Calculated properties

Compound; Space group; Case; Theory; Remark; Result
ordered ZrPtS₀.₅Se₃.₅; P3m1, No. 156; bismuth substitutional on selenium (site 3 of 7), sublattice concentration 1/21; GFN1-xTB (tight binding); doubtful: it relaxed to a cell whose proportions differ from the given one's by over 8%; average DOS within approximately ±0.4 eV of the Fermi level 1.016 states/eV per atom
Ir1 Nb1; P4/mmm, No. 123; -; AM05; -; average DOS within approximately ±0.4 eV of the Fermi level 0.853 states/eV per atom
wurtzite gallium mononitride; -; selenium substitutional on gallium, sublattice concentration 1/18; PBEsol; -; "a 3.200 Å; lattice constant c 5.233 Å; average distance from the impurity site to the 4 nearest atoms 2.186 Å; volume change per atom 2.092 %"
Pt1 Te4 Y5; Fmmm, No. 69; scandium substitutional on yttrium (next to 6 Te), sublattice concentration 1/15; PBEsol; -; average DOS within approximately ±0.4 eV of the Fermi level 0.583 states/eV per atom
Ba1 Sn2 Zn1; Cmcm, No. 63; -; HSE06; -; calculated Eg 0.00 eV
As1 Cu1 Fr1 (010) surface; C2/m, No. 12; slab thickness = 6.2 Å; r²SCAN; -; EA 2.93 eV
Ga3 N2 P1 (110) surface; Cmc2₁, No. 36; slab thickness = 10.2 Å; LDA; doubtful: it includes the strain energy of another functional's geometry; γ_surf 1.28 J m-2
Al1 Ga1 Hf1; P4/nmm, No. 129; -; PBEsol; -; average DOS within approximately ±0.2 eV of the Fermi level 0.386 states/eV per atom
Al2 Ga2 Mg1 (100) surface; I4/mmm, No. 139; slab thickness = 10.3 Å; r²SCAN+SOC; -; calculated Eg 0.00 eV
Ag2 Pt1 (100) surface; P2/m, No. 10; slab thickness = 20.8 Å; r²SCAN; -; E_vac − EF 4.76 eV
C1 Co3 Ga1; Pm3̄m, No. 221; silicon substitutional on gallium, sublattice concentration 1/7; r²SCAN; -; substitutional energy 0.01 eV
Au4 Sn1 Y1; P4/mmm, No. 123; neutral missing tin atom, calculated in a cell of 24 atoms; r²SCAN; -; "average outward movement of the atoms coordinating the defect site -0.089 Å; maximum change in position of a host atom 0.093 Å"
Ba1 Bi1 In3 (100) surface; I4mm, No. 107; slab thickness = 7.3 Å; r²SCAN; doubtful: the cells may differ in a second way, such as a distortion that only some of them made, so their differences needn't come from the stated change; γ_surf 0.41 J m-2
Ca1 Pb1 Sr2 Te4; P2/m, No. 10; neutral missing lead atom, relative to the pure elements, supercell of 32 atoms; r²SCAN; -; defect formation energy 3.37 eV
Br4 Ca1 Tl2; C2/m, No. 12; -; HSE06; -; minimum nearest-neighbour distance 2.872 Å
Ir2Rh7; P-31m; Ni substituting for Ir, 1 in 6; PBEsol; -; substitutional energy 0.36 eV
Bi1 Sb1 Ti2; P2₁, No. 4; -; LDA; -; average DOS within approximately ±0.4 eV of the Fermi level 0.708 states/eV per atom
Ga2 N2 Ta1 Ti3; P3m1, No. 156; tungsten substitutional on titanium (site 2 of 3), sublattice concentration 1/12; r²SCAN; -; average DOS within approximately ±0.4 eV of the Fermi level 0.428 states/eV per atom
Mg1 Pd2 Zr1 (110) surface; Fm3̄m, No. 225; slab thickness = 9.2 Å; HSE06; -; E_vac − EF 3.88 eV
Ag1 Ba2 Sr1 (100) surface; Pnma, No. 62; slab thickness = 12.7 Å; mBEEF; -; average DOS within approximately ±0.2 eV of the Fermi level 1.272 states/eV per atom
RuPdP; F-43m; (110) surface, 9.8 Å film; HSEsol; -; calculated Eg 0.00 eV
Ru1 Ta4 W1; -; (110)-oriented slab, thickness ≈ 9 Å, Co substituted for the outermost Ru; r²SCAN; -; E_vac − EF 4.49 eV
RuNi3Si4; R3; neutral O interstitial, 32-atom cell; HSE06; -; average DOS within approximately ±0.4 eV of the Fermi level 0.174 states/eV per atom
Ni1 Rh4 Zn1; C2/m, No. 12; -; PBEsol; -; lowest q = 0 optical phonon frequency ν_opt (minus sign if imaginary) 108.9 cm^-1
SnSi6C2Ge5; R3m; -; PBEsol; -; average DOS within approximately ±0.4 eV of the Fermi level 0.091 states/eV per atom
Ag1 Al3 Cu4; Pmma, No. 51; neutral interstitial boron, relative to the pure elements, supercell of 32 atoms; PBEsol; doubtful; defect formation energy 2.33 eV
F6 Hg1 Li1 Rb2; Fm3̄m, No. 225; -; r²SCAN; -; volume 15.1 Å³/atom
Ni2Cu7; P-31m; -; PET-OMat-S (machine-learned potential); -; compression modulus 157 GPa
gallium orthotantalate (GaTaO₄); Pbcn, No. 60; (010)-oriented surface, slab thickness = 11.6 Å; HISS; -; calculated min. direct gap 5.780 eV
Y7ScSi8; C2/m; close pair; GAM; doubtful: it includes the strain energy of another functional's geometry; pair association energy (negative favors association) -0.044 eV
Al1 Cl6 Co1; -; zinc substitutional on cobalt in a sheet, sublattice concentration 1/4; HISS; -; "net spin magnetic moment per cell 1 μB; largest atomic spin magnetic moment 0.182 μB"
zircon-type terbium orthovanadate; -; -; r²SCAN; -; largest atomic spin magnetic moment 5.922 μB